Computed values

tantalum-doped R3m InGaZnO4 with a dopant concentration of 1.4×10²¹ cm⁻³ (11.1% of the gallium sites), crystal with separate Ga and Zn layers, neutral dopants in a periodic supercell, undoped r2SCAN lattice parameters, Cs site symmetry, without SOC
functional: DFT-r2SCAN
remark: not checked against measurements; another form is close in energy, and other methods may prefer it
mean energy of the second-lowest Ta d level in the conduction band relative to the VBM: 4.31 eV
minimum energy of the second-lowest Ta d band within the conduction band, measured from the valence-band edge: 3.98 eV
upper edge of the second-lowest Ta d resonance in the conduction band relative to the VBM: 4.70 eV
occupation of the second Ta d level from the bottom within the conduction band: 0.0 %
share on Ta of the second-lowest Ta d level in the conduction band: 58 %